Calculated properties

* F_O in the a-HfO$_2$/a-SiO$_2$ stack between TiN(001) contacts with 1.7 excess O per nm², 7.5 Å from the electrode's outer plane at interface 1 (with the amorphous HfO2), in the amorphous HfO2, at a site bonded to 3 Hf, 8.6×10¹³ per cm²: HSE06 (remark: one site in one model; includes a wider rearrangement of the stack; not checked against measurements) formation energy at the electrode's Fermi level (against F2 molecules and O2 molecules) 1.30 eV
* La on Hf's site in a stack of monoclinic HfO2(001) between TiN(111) electrodes, 7.7 Å from the electrode's outer plane at interface 2, in the monoclinic HfO2, at a site bonded to 7 O, 6.3×10¹³ per cm²: LAK (remark: one site in one model; not checked against measurements) formation energy at the electrode's Fermi level (against double hcp La and hcp Hf) 0.84 eV
* N_O in the Mo(110)/m-HfO$_2$(010)/Mo(110) stack, 7.1 Å from the electrode's outer plane at interface 1, in the monoclinic HfO2, at a site bonded to 3 Hf, 9.4×10¹³ per cm²: HSE06 (remark: one site in one model; not checked against measurements) formation energy at the electrode's Fermi level (against N2 molecules and O2 molecules) 3.52 eV
* La_Hf in a-HfO$_2$ between ruthenium electrodes with (0001) surfaces, 5.4 Å from the electrode's outer plane at interface 1, in the amorphous HfO2, at a site bonded to 8 O, 10.5×10¹³ per cm²: HSE06 (remark: one site in one model; includes a wider rearrangement of the stack; run without spin; a hybrid's energy for a metal is a doubtful reference; not checked against measurements) formation energy at the electrode's Fermi level (against double hcp La and hcp Hf) 0.46 eV
* Y_Al in a-Al$_2$O$_3$ between ruthenium electrodes with (0001) surfaces, 2.4 Å from the electrode's outer plane at interface 1, at a site bonded to 3 O + 2 Ru, 10.5×10¹³ per cm²: r²SCAN (remark: one site in one model; not checked against measurements) formation energy at the electrode's Fermi level (against hcp Y and fcc Al) -0.31 eV
* Ge on Al's site in a stack of amorphous Al2O3 between Mo(110) electrodes with 6.2 more O per nm², 2.4 Å from the electrode's outer plane at interface 1, at a site bonded to 5 O, 8.9×10¹³ per cm²: LAK (remark: one site in one model; includes a wider rearrangement of the stack; not checked against measurements) formation energy at the electrode's Fermi level (against Ge and fcc Al) 3.88 eV